DFT results

Within hybrid DFT (HSE06), RhAuCd2In2 [P4/mmm, No. 123] (m/n superlattice, m = 4, n = 4) is found to have a calculated band gap E_g of 0.00 eV. Y2InGaC2O2 [P3m1] (1 + 1 superlattice) was studied in hybrid DFT (HSE06), where its calculated band gap E_g equals 2.26 eV. MgTaPtAu [P4mm, No. 99] (m/n superlattice, m = 1, n = 1) was studied in OFR2, where its formation energy from the elements equals -0.50 eV per atom. RbHTe [P21/m, No. 11] was studied in DFT (r2SCAN), where its cell volume per atom equals 35.0 Å3/atom.